Simulation summary

crystal & symmetry & system & theory & average volume per atom [Å^3/atom] \\
\hline
HgBiOTe & Cmme, no. 67 & pressurized to 1.5 GPa & hybrid DFT (HSE06) & 23.0 \\